Calculated properties

Task: estimate the MS2 result for SrAsFeReO6 (R3) (remark: doubtful: the gap is so narrow that the bands may be crossed or inverted).
Answer: computed band gap 0.1 eV